DFT results

ScHfAu2Ga2 in P-6m2 by DFT-r2SCAN (remark: metallic, and in good metals electrons carry most of the heat) -> ratio of bulk to shear moduli (K/G) 2.19, compressional wave velocity 4.20 km/s, v_t 2.24 km/s, average acoustic velocity 2.50 km/s, Debye temperature 283 K, minimal lattice thermal conductivity (k_min) 0.70 W/(m K)
WGaAl4 in P6_322 by DFT-r2SCAN (remark: metallic, and in good metals electrons carry most of the heat) -> ratio of bulk to shear moduli (K/G) 1.29, compressional wave velocity 6.51 km/s, v_t 4.02 km/s, average acoustic velocity 4.43 km/s, Debye temperature 534 K, minimal lattice thermal conductivity (k_min) 1.3 W/(m K)
ZrCr2CP in Cmcm by DFT-r2SCAN (remark: metallic, and in good metals electrons carry most of the heat) -> ratio of bulk to shear moduli (K/G) 1.87, compressional wave velocity 7.20 km/s, v_t 4.02 km/s, average acoustic velocity 4.48 km/s, Debye temperature 572 K, minimal lattice thermal conductivity (k_min) 1.6 W/(m K)
LiSc3I8 in R-3m by r2SCAN+rVV10 (remark: metallic, and in good metals electrons carry most of the heat) -> ratio of bulk to shear moduli (K/G) 1.73, compressional wave velocity 2.60 km/s, v_t 1.48 km/s, average acoustic velocity 1.65 km/s, Debye temperature 151 K, minimal lattice thermal conductivity (k_min) 0.29 W/(m K)
LaMg2Ru in Cmcm by DFT-r2SCAN (remark: metallic, and in good metals electrons carry most of the heat) -> ratio of bulk to shear moduli (K/G) 2.21, compressional wave velocity 3.90 km/s, v_t 2.07 km/s, average acoustic velocity 2.31 km/s, Debye temperature 241 K, minimal lattice thermal conductivity (k_min) 0.55 W/(m K)
Y3IrAu2 in P4/mmm by DFT-r2SCAN (remark: metallic, and in good metals electrons carry most of the heat) -> ratio of bulk to shear moduli (K/G) 3.22, compressional wave velocity 3.74 km/s, v_t 1.75 km/s, average acoustic velocity 1.97 km/s, Debye temperature 210 K, minimal lattice thermal conductivity (k_min) 0.51 W/(m K)
La2Au3Al4Sn in P-4m2 by DFT-r2SCAN (remark: metallic, and in good metals electrons carry most of the heat) -> ratio of bulk to shear moduli (K/G) 2.29, compressional wave velocity 4.22 km/s, v_t 2.22 km/s, average acoustic velocity 2.48 km/s, Debye temperature 266 K, minimal lattice thermal conductivity (k_min) 0.63 W/(m K)
Pd2Au3In3 in P-62m by DFT-r2SCAN (remark: metallic, and in good metals electrons carry most of the heat) -> ratio of bulk to shear moduli (K/G) 3.32, compressional wave velocity 3.59 km/s, v_t 1.66 km/s, average acoustic velocity 1.87 km/s, Debye temperature 211 K, minimal lattice thermal conductivity (k_min) 0.55 W/(m K)